According to DFT-r2SCAN, interstitial H (charge 0; as H on metal; nearest metals Zn at 1.8 Å, Ga at 3.1 Å, Zn at 3.2 Å, In at 3.2 Å and In at 3.3 Å) in amorphous InGaZnO4 of low density (5.24 g/cm³) (remark: not checked against measurements; a learned potential made the glass; this form is never the stable one in HSE06) has an rms width of the whole ESR spectrum from In, Ga and H hyperfine coupling of 19.4 mT, a root-mean-square width of the entire electron spin resonance spectrum arising from indium, gallium and hydrogen hyperfine interactions (neglecting the nucleus that broadens it most) of 4.3 mT and a spin-density participation ratio normalised to a cell of about 170 atoms of 0.025.